First-principles data

compound; space group; case; method; result
CsRbGa2O4; I-4; -; MGGAC; mean electron effective mass 0.38 m_e
Cs3Au2Br; Immm; at 1 GPa; DFT-r2SCAN; lowest optical phonon at the zone centre (negative if imaginary) 20.90 cm⁻¹